At the PBE0@PBE level, ZnHg2Mg2Te5 (Cm, #8) shows a calculated minimum vertical band gap of 2.146 eV.